When In6AlSb7 in R3m is calculated with evGW@r2SCAN (remark: doubtful: differences from other cells or methods may come from unequal k-meshes, smearings or other settings), the calculated band gap is 0.66 eV.
We ran r²SCAN on tetragonal Hf3Ga2 in P4/mbm (+1% biaxial strain in the (001) plane) and found that its unit-cell edge length a is 7.298 Å, its c-axis length is 3.600 Å, its density ρ is 11.69 g cm⁻³, its mean nearest-neighbour distance is 2.694 Å, its smallest first-neighbour distance of gallium is 2.547 Å and its distance from Ga to its farthest first-shell neighbor is 2.892 Å.
We ran HSE on Ta2MoOs in Fm-3m and found that its calculated band gap is 0.00 eV.
We ran GGA-PBEsol on tetragonal AgCrRh2 in P4/mmm and found that its volume is 13.7 Å³ per atom.
We ran SevenNet-0 (machine-learned potential) on hexagonal ZrNi2Ge in P63/mmc (+2.4% biaxial strain in the (0001) plane) and found that its total energy per atom referenced to zero strain is 11.88 meV/atom and its average in-plane stress (σxx + σyy)/2 (tensile > 0) is 5.343 GPa.
We ran vdW-DF2 on orthorhombic MgTiCdGa in Pmmm (-1.5% biaxial strain in the (010) plane, other dimensions held) and found that its mean density of states in a window of roughly ±0.2 eV centred on EF is 0.562 states/eV per atom, its mean carrier speed at the Fermi energy is 3.794 10⁵ m/s, its total energy per atom referenced to zero strain is 4.806 meV/atom and its average in-plane stress (σxx + σyy)/2 (tensile > 0) is -2.460 GPa.
When orthorhombic IrNi4 in Immm is calculated with vdW-DF-C09, the magnetic moment is 0.43 Bohr magnetons per atom.
We ran evGW0@r2SCAN on orthorhombic silver indium ditelluride in Pna21 and found that its median optical excitation energy is 4.056 eV.